Simulation summary

We ran DFT (r2SCAN) on Cu5ZnAl4 in P4/mmm and found that its formation energy is -0.2 eV/atom.
We ran r²SCAN+rVV10 on CdGaIBr4 in C2/m and found that its formation energy is -0.8 eV/atom.
When NaBaZr2F11 in I41/a is calculated with DFT (r2SCAN), the formation energy is -4.0 eV/atom.
When C16H17NO2 in P-1 is calculated with r²SCAN+rVV10, the formation energy is -0.2 eV/atom.
We ran DFT (r2SCAN) on BaIn6Sn2 in P4/mmm and found that its formation energy is -0.2 eV/atom.
We ran DFT (r2SCAN) on Ti4Al5 in I4/mmm and found that its formation energy is -0.4 eV/atom.
When Mg4RuIrSn2 in P-6m2 is calculated with DFT (r2SCAN), the formation energy is -0.3 eV/atom.
When K3CdNp2O9 in P3m1 is calculated with r²SCAN+U, the formation energy is -2.4 eV/atom.
When Ba2La2Ge4O13 in C2/c is calculated with DFT (r2SCAN), the formation energy is -2.7 eV/atom.
We ran r²SCAN+rVV10 on Cs4Rb2SbAs in P-6m2 and found that its formation energy is -0.5 eV/atom.
We ran r²SCAN+rVV10 on LiReBr6 in C2/m and found that its formation energy is -0.7 eV/atom.
We ran r²SCAN+rVV10 on Tl3NpSn2Se6 in C2/m and found that its formation energy is -0.8 eV/atom.
When Sr2Pd4Ge3As in P-4m2 is calculated with DFT (r2SCAN), the formation energy is -0.7 eV/atom.
When Ca3GaSn3 in C2/m is calculated with DFT (r2SCAN), the formation energy is -0.6 eV/atom.
We ran DFT (r2SCAN) on GaMo4Te4S4 in F-43m and found that its formation energy is -0.6 eV/atom.
When Ta4Nb5Rh in P4/mmm is calculated with DFT (r2SCAN), the formation energy is -0.1 eV/atom.